First-principles data

With ωB97M(2)//PBE0-D3(BJ), we obtain for the gas-phase reaction InMe2Et → InMe2 + Et (remark: not checked against measurements) an enthalpy of bond dissociation at 298 K of 248.1 kJ/mol.

Calculations on the reaction Hf-N + NH3 → Hf-NH2 + H-N of one molecule with one Hf-N bond in amorphous phase of Hf2Si2O5N2 (at one 2.06 Å bond picked for a low transition state, with the attacked Hf bonded to 3 O and 2 N, and the leaving N to 4 Hf at angles of 94°, 103° and 136° to the bond) with rev-vdW-DF2 on r2SCAN+rVV10 geometries (remark: the same calculation in r2SCAN+rVV10 missed its lab check on reaction energies; a learned potential made the glass; other bonds change too; the search is unsure in glasses with a metal; the attacked bond doesn't fully break) yield a ΔE_rxn (vs. free molecule + empty glass, negative = favourable) of -0.41 eV.

Calculations on H2 adsorbed on a full inhibitor layer of 3-hexyne (bound by hexyne → C6H9* + ½ H2; 2.7 per nm²) on bare Cu(111) (1.48 nm² cell, gas at 10 Pa) with transition-state theory on rev-vdW-DF2//r2SCAN+rVV10 (remark: r2SCAN+rVV10 missed its lab check on layers' densities and losses) yield a log10 θ_eq of the intact molecule at 250 °C, neglecting reactions of -8.5.

With HSE06 on r2SCAN+rVV10 geometries, we obtain for monoclinic (P21/c) Hf0.5Zr0.5O2 with La on 6.25% of the cation sites and compensating vacancies on 1.56% of the O sites (clamped to the polar phase's (001) plane at +1% biaxial strain, in its own lowest orientation, one quasi-random Hf15Zr15La2O63 cell) (remark: not checked against measurements) a calculated VBM–CBM gap (counting any defect levels) of 5.05 eV.

With r2SCAN+rVV10, we obtain for zirconium-doped HfO2, orthorhombic, space group Pbcn (No. 60), 50% cation-site doping (stress-free, one quasi-random Hf16Zr16O64 cell) a Q_Bader(Zr), mean of 2.71 e, a Q_Bader(Hf), mean of 2.74 e and a Q_Bader(O), mean of -1.36 e.

Calculations on a Ga atom (with a share of the trapped electrons; neighbours O at 1.95, 1.97, 1.98 and 2.21 Å; nearest metal Ga at 2.51 Å; 3.36 Å from the defect) at interstitial H (charge -1; as a hydroxyl; nearest metals Ga at 2.4 Å, Ga at 2.6 Å, Ga at 2.7 Å, Ga at 2.8 Å and Ga at 2.9 Å) in Ga2O3 (amorphous) with LAK on r2SCAN geometries (remark: such values missed their lab check; a learned potential made the glass; metals trap two of the electrons, and in HSE06 such forms are almost never as stable as charge +1; includes a lasting rearrangement of the glass) yield a NQCC C_Q for Ga-71 of -19.3 MHz and an asymmetry parameter η of the electric field gradient tensor of 0.35.

Calculations on a Hf_{Mg} center in magnesia (MgO) in Fm-3m (charge +2, no free-carrier scattering, 1e20 defects/cm³) with PBEsol (partly with r2SCAN force constants) + T-matrix and Boltzmann transport (remark: the same calculation in r2SCAN missed its lab check on dopants that give free carriers; the defect's scattering is probably a little low) yield a κ_L reduction at room temperature of 35 % and an increase in inverse thermal conductivity at room temperature of 9.8 m K/kW.

With DFT-PBEsol, we obtain for aluminum cluster (n = 4) on a bare alpha-phase Al2O3(0001) substrate (unreacted with the surface) (remark: the same calculation in r2SCAN+rVV10 missed its lab check; the flat form isn't level) an energy of the heaped or upright form less the flat-lying form of -0.57 eV.